r²SCAN+rVV10 predicts that the (0001) surface of digallium trisulfide (Ga₂S₃) [R-3m, no. 166] has an IP of 6.87 eV.
r2SCAN predicts that the (001) surface of stannite AZTS has an IP of 5.29 eV.
r²SCAN+U gives the (111) surface of Cs₂TlMoF₆ [Fm-3m, no. 225] an IP of 4.13 eV.
r2SCAN predicts that the (01-1) surface of CaGd₄O₇ [P-1, no. 2] has an IP of 5.64 eV.
r2SCAN gives the (121) surface of ScAlO3 perovskite [Pnma] an IP of 6.84 eV.
r2SCAN gives the (11-20) surface of ZnGaAsS [R3m] an IP of 5.53 eV.
r²SCAN+U+rVV10 predicts that the (101) surface of Nd4Cu2O7 [C2/m] (remark: 4f levels left out) has an IP of 4.99 eV.
r2SCAN predicts that the (010) surface of KCuZrS3 [Cmcm] has an IP of 2.13 eV.
r²SCAN+rVV10 gives the (001) surface of NaLaNb₄O₁₂ [I4/mmm, no. 139] an IP of 8.25 eV.
r2SCAN predicts that the (001) surface of CaLu₂O₄ [Pnma, no. 62] has an IP of 5.60 eV.
r²SCAN+rVV10 gives the (110) surface of AgBSe₂ [I-42d, no. 122] an IP of 5.60 eV.
r²SCAN+U gives the (03-32) surface of manganese(II) antimonate (MnSb₂O₆) [P321, no. 150] an IP of 6.34 eV.
r²SCAN+rVV10 predicts that the (011) surface of B2F4 [P21/c] has an IP of 8.81 eV.
r²SCAN+rVV10 gives the (11-20) surface of Cd₄TeSe₃ [R3m, no. 160] an IP of 5.76 eV.
r2SCAN gives the (210) surface of aragonite CaCO3 [Pnma] an IP of 5.89 eV.
r2SCAN predicts that the (02-21) surface of magnesium orthovanadate (Mg₃V₂O₈) [R-3m, no. 166] has an IP of 7.75 eV.
r2SCAN gives the (110) surface of Sr₂Ga₂TaSbO₁₀ [P-1, no. 2] an IP of 5.95 eV.
r2SCAN predicts that the (11-20) surface of CdGa4Sb4Se [R3m] has an IP of 4.92 eV.
r2SCAN gives the (11-20) surface of CaTa₄O₁₁ [P6₃22, no. 182] an IP of 7.40 eV.
r2SCAN gives the (210) surface of LaTiTaO₆ [Pna2₁, no. 33] an IP of 5.86 eV.
r2SCAN predicts that the (121) surface of GdInO3 [Pnma] has an IP of 6.21 eV.
r2SCAN gives the (001) surface of barium digermanate (BaGe₂O₅) [Cmce, no. 64] an IP of 5.02 eV.
r²SCAN+rVV10 predicts that the (010) surface of fergusonite lanthanum orthoniobate [C2/c, no. 15] has an IP of 7.17 eV.
r²SCAN+rVV10 predicts that the (110) surface of chalcopyrite magnesium silicon arsenide has an IP of 5.49 eV.
r2SCAN gives the (100) surface of Na₂Sn₂Se₅ [Pbca, no. 61] an IP of 5.55 eV.
r²SCAN+U predicts that the (112) surface of nickel sulphate (NiSO₄) [Cmcm, no. 63] has an IP of 7.90 eV.
r²SCAN+U+rVV10 gives the (100) surface of BaTiF6 [Fm-3m] an IP of 9.08 eV.
r2SCAN gives the (010) surface of CuMgInTe₃ [Cm, no. 8] an IP of 5.06 eV.
r²SCAN+U gives the (001) surface of NiGaCrO₄ [P4₁22, no. 91] an IP of 4.95 eV.
r²SCAN+rVV10 gives the (110) surface of Al2SnTe [I-42d] an IP of 4.85 eV.
r2SCAN predicts that the (010) surface of iron orthotantalate (FeTaO₄) [P2/c, no. 13] has an IP of 6.92 eV.
r²SCAN+rVV10 gives the (010) surface of beta-SnS [Cmcm] an IP of 4.33 eV. Experiment gives SnS (Pnma) an ionisation energy of 4.71 eV (single crystal, 300 K, XPS).